DFT results

At the r2SCAN+D3(BJ)-ATM level, rhombohedral InGa3S4 (space group No. 160) shows a calculated widest gap near the Fermi level of 1.689 eV and a calculated gap between filled and empty levels of 1.689 eV.
According to hybrid DFT (HSE06), the point defect As_{S}^{0} (site 4 of 4) in seligmannite CuPbAsS3 (cell size N_atoms = 24) has a calculated widest gap near the Fermi level of 0.833 eV, a calculated gap between filled and empty levels of 0.477 eV, a net spin moment of the cell of 1 μB and a largest spin moment on one atom of 0.257 μB. Measurements on undoped CuPbAsS3 (Pmn21) find a band gap of 1.33 eV (295 K).
According to r2SCAN+D3(BJ), the point defect In_{Ca}^{0} in rhombohedral CaIn2TiO6 (space group No. 146) (cell size N_atoms = 40) has a calculated widest gap near the Fermi level of 3.029 eV and a calculated gap between filled and empty levels of 0.000 eV.
At the DD-RSH-CAM level, Rh substituting for Zn in Ag2ZnSiO4 (space group Pc) (1 in 4) shows a calculated widest gap near the Fermi level of 3.105 eV, a calculated gap between filled and empty levels of 3.105 eV, a net spin moment of the cell of 3 μB and a largest spin moment on one atom of 2.247 μB.